Q: What does HSE06 give for a (0001)-oriented surface of hexagonal Al2 Ba5 Er2 O13 Zr1 in P63/mmc (BaO-terminated, with Al beneath, from the bulk band edges) (remark: 4f levels left out)?
A: The EA is 2.0 eV.

Task: estimate the r2SCAN result for a (110)-oriented surface of cubic Ge1 Sb1 V6 in Pm-3 (GeSb-terminated, with 2 V beneath).
Answer: E_vac − E_F 4.7 eV

Q: What does HSE06 give for the point defect Li_Cd in tetragonal Be1 Cd3 S4 in I-42m (site 2a at 0 0 0)?
A: The E(-1/+1) - E_VBM is 0.47 eV and the E_CBM - E(-1/+1) is 2.24 eV.

Task: estimate the r2SCAN with HSE06 band edges result for CaMgSe2 in R-3m.
Answer: p-type Fermi-level pinning energy relative to the valence band maximum -0.25 eV and n-type doping limit below the CBM 0.47 eV

Task: estimate the DD-RSH-CAM result for the point defect Li_Cd in rhombohedral Cd1 Ga4 Sb4 Se1 in R3m.
Answer: acceptor ionization energy (-1/0) 0.03 eV and E_CBM - E(-1/0) 0.88 eV

Q: What does HSE06 give for the point defect Cr_Ti in columbite titanium(IV) oxide?
A: The E(+1/+2) - E_VBM is 0.90 eV, the E_CBM - E(+1/+2) is 3.29 eV, the E(0/+1) - E_VBM is 1.15 eV, the donor ionization energy (0/+1) is 3.05 eV, the acceptor ionization energy (-1/0) is 1.54 eV and the E_CBM - E(-1/0) is 2.66 eV.

Q: What does HSE06 give for a (10-11)-oriented surface of hexagonal barium aluminum oxide in P6322 (terminated by a half-occupied layer of O, with O and Al beneath, from the bulk band edges)?
A: The EA is 1.7 eV.

Task: estimate the r2SCAN+rVV10 result for BaFeSi in Cmcm.
Answer: calculated monolayer bandgap E_g 0.00 eV